Computed values

ZnCdAs2S6 (space group C2) by PBE+D3(BJ) -> average distance between As and its 4 nearest neighbours 2.246 Å
Pb2BrI3 (space group P3m1) by vdW-DF-cx -> calculated largest gap near EF 2.163 eV, calculated E_gap (HOMO-LUMO) 2.163 eV
AlGaInScS6 (space group R3) by MACE-MPA-0 (machine-learned potential) -> C44 23.67 GPa, max. Γ phonon freq. (computed cell) 329.1 cm^-1, energy of mixing ΔE_mix (reference states: In2GaAlS6 and Sc2GaAlS6, both in space group R3) 0.585 meV per atom
Al2TeSe (space group R3m), nanosheet, 3-layer slab by PBE+D3(BJ) -> mean NN distance 2.549 Å, geometric thickness (center to center of the outermost atoms) 21.61 Å, mean interlayer spacing ⟨d⟩ 8.299 Å
Ru2WTi (space group P4/mmm) by DFT (LDA) -> density of states within about 0.2 eV of the Fermi energy 0.722 states/eV per atom, average band velocity magnitude at EF 4.523 10⁵ m/s
TmNaO2 (space group I41/amd) by DFT-PBE -> maximum local spin moment 1.822 μB
In4B2As3P3 (space group P1) by PBE+D4 (remark: doubtful: it includes the strain energy of another functional's geometry) -> energy of mixing ΔE_mix (reference states: In2BAs3 and In2BP3, both in space group Imm2) -20.70 meV per atom
ZrCoH3 (space group Cmcm), Ni substituting for Co, 25% Ni by DFT-PBEsol -> density of states within about 0.4 eV of the Fermi energy 0.412 states/eV per atom, spin polarization P close to the Fermi level -4.03 %, maximum local spin moment 0.421 μB
Co2Sb (space group P4/nmm) by DFT-PBEsol -> density of states within about 0.2 eV of the Fermi energy 1.447 states/eV per atom, spin polarization P close to the Fermi level -49.77 %, shear modulus (VRH average) 55.19 GPa, Young's modulus (Voigt–Reuss–Hill average) 146.0 GPa, C11 186.4 GPa, C12 84.20 GPa
Sc3PO7 (space group R3m), substitutional F impurity at the O site (4-fold site), with 3.57% fluorine by DFT-PBE (remark: doubtful) -> total spin moment per cell 0.000 μB, maximum local spin moment 0.000 μB
ilmenite-type NbLiO3 by HSE06@PBE -> calculated min. direct gap 5.873 eV; vs experiment: NbLiO3 (R3c): smallest direct gap = 4.0 eV (single crystal, 298 K, direct transition)
Al4Li9 (space group P-1), substitutional Fe impurity at the Al site (site 2 of 2), substituted fraction x = 1/8 by DFT-PBE -> density of states within about 0.4 eV of the Fermi energy 0.395 states/eV per atom, spin polarization P close to the Fermi level -17.61 %, total spin moment per cell 2.555 μB, maximum local spin moment 2.660 μB